DFT results

Q: What does PBE+D3(BJ) give for a nanosheet of gallium selenide (bilayer, one layer rotated by 180°, Se at the hollow site)?
A: The calculated minimum direct band gap is 1.512 eV.

Task: estimate the DFT-LDA result for a nanosheet of gallium telluride (parallel bilayer, Te-on-Te stacking).
Answer: calculated minimum direct band gap 1.377 eV

Q: What does DFT-LDA give for a nanosheet of Bi₂Se₂Te?
A: The calculated minimum direct band gap is 1.115 eV.

Q: What does GLLB-SC give for a sheet of Zn2PI (two layers, parallel, I over I)?
A: The calculated minimum direct band gap is 1.665 eV.

Q: What does HSE06 hybrid DFT give for a nanosheet of indium monosulfide (bilayer, 180° twist, S on top of S)?
A: The calculated minimum direct band gap is 2.506 eV.

Task: estimate the r²SCAN+rVV10 result for a sheet of WS2 (two layers, turned 180°, S over a hollow).
Answer: calculated minimum direct band gap 1.964 eV

Task: estimate the HSE06 hybrid DFT result for a nanosheet of indium gallium selenide InGaSe₂.
Answer: calculated minimum direct band gap 2.522 eV

Q: What does DFT-LDA give for a nanosheet of zirconium disulfide (bilayer, parallel stacking, S above subsurface S)?
A: The calculated minimum direct band gap is 1.517 eV.

Q: What does DFT-LDA give for a nanosheet of HgGeSe₂?
A: The calculated minimum direct band gap is 0.258 eV.

Task: estimate the DFT-LDA result for a nanosheet of Ga₂SeS (untwisted bilayer, S facing a hollow of the other layer).
Answer: calculated minimum direct band gap 1.524 eV

Q: What does HSE06@PBE give for a nanosheet of indium monotelluride (untwisted bilayer, Te facing a hollow of the other layer)?
A: The calculated minimum direct band gap is 1.623 eV.

Q: What does HSE06 hybrid DFT give for a nanosheet of GeBiSbTe₄?
A: The calculated minimum direct band gap is 0.789 eV.

Q: What does revPBE+D3(BJ)+SOC give for a nanosheet of Cd₂AsI (untwisted bilayer, I facing a hollow of the other layer) (remark: doubtful: the gap is so narrow that the bands may be crossed or inverted)?
A: The calculated minimum direct band gap is 0.042 eV.

Task: estimate the HSE06 hybrid DFT result for a nanosheet of molybdenum ditelluride (bilayer, 180° twist, Te on top of Mo).
Answer: calculated minimum direct band gap 1.563 eV

Q: What does HSE06@PBE give for a nanosheet of molybdenum diselenide (untwisted bilayer, Se facing a hollow of the other layer)?
A: The calculated minimum direct band gap is 2.054 eV.

Task: estimate the r²SCAN+D3(BJ) result for a nanosheet of WSTe (parallel bilayer, S-on-Te stacking) (remark: doubtful: the gap is so narrow that the bands may be crossed or inverted).
Answer: calculated minimum direct band gap 0.378 eV

Q: What does rVV10 give for a sheet of InGaS2 (two layers, turned 180°, S over In)?
A: The calculated minimum direct band gap is 1.472 eV.

Task: estimate the PBE+D3(BJ) result for a sheet of SnSe2 (two layers, parallel, Se over Se).
Answer: calculated minimum direct band gap 1.044 eV

Q: What does HSE06 hybrid DFT give for a nanosheet of molybdenum disulfide (untwisted bilayer, S facing a hollow of the other layer)?
A: The calculated minimum direct band gap is 2.317 eV.

Task: estimate the PBE0@PBE result for a nanosheet of InGaSeTe (parallel bilayer, Se-on-Te stacking).
Answer: calculated minimum direct band gap 1.418 eV

Q: What does HSEsol give for a nanosheet of MoSTe (bilayer, 180° twist, S on top of Te)?
A: The calculated minimum direct band gap is 0.808 eV.

Task: estimate the HSE06@PBE result for a nanosheet of AsSbSe₂Te (bilayer, 180° twist, Se on top of Te) (remark: doubtful).
Answer: calculated minimum direct band gap 0.876 eV

Q: What does revPBE+D3(BJ) give for a nanosheet of Al₂SeS (untwisted bilayer, Se facing a hollow of the other layer)?
A: The calculated minimum direct band gap is 2.568 eV.

Q: What does DFT-LDA give for a nanosheet of platinum disulfide?
A: The calculated minimum direct band gap is 1.844 eV.

Q: What does DFT (PBE) give for a nanosheet of HfSSe (parallel bilayer, S-on-Hf stacking)?
A: The calculated minimum direct band gap is 1.526 eV.

Q: What does HSEsol give for a nanosheet of SnSSe (bilayer, 180° twist, Se on top of S)?
A: The calculated minimum direct band gap is 1.739 eV.

Q: What does PBE+D3(BJ) give for a nanosheet of antimony telluride (parallel bilayer, Te-on-Sb stacking)?
A: The calculated minimum direct band gap is 0.514 eV.

Task: estimate the rev-vdW-DF2 result for a nanosheet of lead bromide (bilayer, 180° twist, Br above subsurface Br).
Answer: calculated minimum direct band gap 2.725 eV

Q: What does PBE+D3(BJ) give for a sheet of HfS2 (two layers, parallel, S over S)?
A: The calculated minimum direct band gap is 1.929 eV.

Task: estimate the HSEsol result for a nanosheet of SbGaSe₂S (bilayer, 180° twist, Se on top of S).
Answer: calculated minimum direct band gap 1.544 eV

Q: What does HSE06@PBE give for a nanosheet of indium gallium telluride InGaTe₂ (bilayer, one layer rotated by 180°, Te at the hollow site)?
A: The calculated minimum direct band gap is 1.354 eV.

Task: estimate the HSE03 result for a sheet of Sc2SeTe2 (two layers, parallel, Te over Te).
Answer: calculated minimum direct band gap 1.657 eV